Formula  Symmetry  System  Method  Remark  Result
Si₂CGe  No. 8  -  DFT (PBEsol)  -  D(E) averaged from about 0.4 eV below to about 0.4 eV above E_F 0.131 states/eV per atom
C54 TiSi₂(100) surface  -  7.1 Å thick film  DFT (PBE)  -  D(E) averaged from about 0.2 eV below to about 0.2 eV above E_F 0.636 states/eV per atom
MnTiSe₃ (manganese titanium selenide)  No. 160  -  rev-vdW-DF2  not the ground state  D(E) averaged from about 0.2 eV below to about 0.2 eV above E_F 0.656 states/eV per atom; spin polarisation near the Fermi level 45.21 %; max. atomic spin moment m_s 3.866 μ_B
TaHfS₂Te₂  No. 10  atomically thin sheet, layer count 2  PBE+D3(BJ)  -  cleaving energy 0.57 J m-2